Calculated properties

According to HSE06, ZrTaAlC [P63mc] (on the lattice of TiTaAlC) has a density of states within about 0.2 eV of the Fermi energy of 0.242 states/eV per atom. At the r2SCAN level, In2Te [Cmcm, orthorhombic] shows a ΔE_f of -0.26 eV atom⁻¹. Measurements on In2Te (phase not stated) find a formation enthalpy of -19 kcal/mol (298 K). At the PBEsol level, Cs2PbBr2At2 [I4/mmm] (at 1.5 GPa) shows an atomic volume of 43.4 Å³/atom. According to HSE06, Sr2ScTaO6 [R-3] has a ΔE_f of -3.33 eV atom⁻¹. At the r2SCAN level, ε-tetramanganese nitride (uniaxially strained by +1.5% along [001], zero transverse strain) shows a density of states within about 0.2 eV of the Fermi energy of 0.843 states/eV per atom, a spin polarization near E_F of -66.14 %, a maximum atom-resolved spin moment of 3.980 μB, a total energy per atom referenced to zero strain of 1.539 meV atom⁻¹ and an applied uniaxial stress (σ > 0 for tension) of 2.423 GPa. As measured, unstrained Mn4N (perovskite type, Pm-3m) has an ordered moment of 0.9 μB (for Mn, Mn(f) site, antiparallel to Mn(e)). According to HISS, Ca2TiSnO6 [Fm-3m, cubic] has a Poisson's ratio (Hill) of 0.295, a longitudinal sound velocity v_l (polycrystalline) of 8.258 km s⁻¹, a polycrystalline shear wave velocity of 4.449 km s⁻¹ and a θ_D^el of 646.7 K. At the r2SCAN level, ZnO (zinc(II) oxide) [P63mc, hexagonal] (remark: without LO-TO splitting) shows a maximum zone-center phonon frequency (no LO-TO splitting) of 564 cm⁻¹. At the DD-r2SCANH+SOC level, CaZrV2O8 [I-4m2, tetragonal] shows a calculated minimum direct band gap of 4.842 eV. At the r2SCAN level, TiRuCu4 [F-43m, cubic] shows an atomic volume of 12.5 Å³/atom. At the optB86b-vdW level, SrAgSi [P63/mmc, hexagonal] shows an atomic volume of 24.9 Å³/atom. According to PET-OMAD-S (machine-learned potential), HfTiC2 [Pmmn] has an arithmetic mean of the Voigt and Reuss shear moduli of 163.9 GPa, a VRH Young's modulus of 401.8 GPa, a Poisson's ratio (Hill) of 0.225, a longitudinal sound velocity v_l (polycrystalline) of 7.034 km s⁻¹, a polycrystalline shear wave velocity of 4.188 km s⁻¹ and a θ_D^el of 618.5 K. According to PBEsol, Ga2Al2N3Sb [Cmm2, orthorhombic] (remark: without LO-TO splitting) has a maximum zone-center phonon frequency (no LO-TO splitting) of 548 cm⁻¹. At the r2SCAN+D3(BJ)-ATM level, MgGa4P4S [R3m, rhombohedral] shows a hole effective mass (harmonic mean over directions) of 0.293 m₀. At the PBEsol level, ZrSe2 (zirconium(IV) selenide) [P21/m, monoclinic] shows an atomic volume of 22.5 Å³/atom. According to PET-MAD-S 1.6 (machine-learned potential), BaAuZn2Sn [I4mm, tetragonal] (remark: without LO-TO splitting) has a maximum zone-center phonon frequency (no LO-TO splitting) of 158 cm⁻¹. According to PBEsol, Au5Se [P-62m, hexagonal] has a bulk modulus B_0 of 150 GPa.